DFT results

bare Al(111), ordered monolayer of the sulfonic acid C4H10O3S (R-SO3H → RSO3* + ½ H2, R = butyl), 4.84 molecules per nm², 1 per cell; optB88-vdW on rev-vdW-DF2 geometries (remark: not checked against measurements; a thicker slab binds a little more weakly); monolayer formation energy per molecule from the uncoated substrate and the vapor (negative values favorable): -2.56 eV
theta-Al2O3, N–H defect pair (N_O–H_i), charge -1, spin 1/2, on the O site with 3 Al at a mean 1.83 Å, about Cs symmetry, nucleus: O with 4 Al at 1.84 to 2.00 Å, 2.38 Å from the atom with the most spin, mean of 2 alike; HSE (remark: this charge is never the stable one); principal component of A(¹⁷O) with the smallest absolute value: -52.1 MHz; intermediate-magnitude principal value of the ¹⁷O hyperfine tensor: -52.4 MHz; principal component of A(¹⁷O) with the largest absolute value: -64.2 MHz; core correction A_1c to the ¹⁷O Fermi-contact hyperfine coupling: 1.98 MHz